First-principles data

When Tb2Ba3O5Cl2 (I4/mmm, no. 139) is calculated with DFT-PBEsol, the formation energy per atom is -3.05 eV/atom. We ran DFT (r2SCAN) on ordered Cd0.5Hg0.5S0.5Te0.5 (P3m1, no. 156) ((11-20) biaxial strain, ε = +0.5%) and found that its lowest zone-center optical phonon frequency (negative if imaginary) is 25.18 cm⁻¹. We ran GW (G0W0 from PBEsol) on ordered Ca0.5Sr0.5TiO3 (I-42m, no. 121) (pressurized to 4 GPa) and found that its theoretical lowest direct band-gap energy E_dir is 3.981 eV. We ran SCAN on GaRe2C (P63/mmc, no. 194) and found that its average DOS within approximately ±0.2 eV of the Fermi level is 0.729 states/eV per atom. We ran hybrid DFT (HSE06) on ordered Mg0.25Zn0.75S0.25Se0.75 (P3m1, no. 156) and found that its theoretical electronic band gap is 2.77 eV. We ran hybrid DFT (HSE06) on BaRh2Sn (P63/mmc) and found that its average DOS within approximately ±0.2 eV of the Fermi level is 0.320 states/eV per atom. When Sn2Fe5Si (Cmmm, no. 65) is calculated with DFT (r2SCAN) (remark: not the ground state), the theoretical electronic band gap is 0.00 eV. We ran HSE06@PBE on WO3 (tungsten trioxide) (P-421m, no. 113) and found that its theoretical electronic band gap is 2.69 eV. When WO3 (P21/c) is measured, the band gap is 2.8 eV (n-type). We ran DFT-PBEsol on Y3C2 (R-3m, no. 166) and found that its theoretical electronic band gap is 0.00 eV. We ran PBEsol+SOC on manganese aluminum boride MAB phase and found that its magnetization M is 0.13 μ_B/atom. When NiMg2SrF8 (P2/m, no. 10) (parallel spins) is calculated with DFT (LDA), the volume is 12.0 Å³ per atom. When C2I4O2Pt2 (C2/c, no. 15) (pressurized to 6 GPa) is calculated with rVV10, the CBM effective mass is 0.72 m0.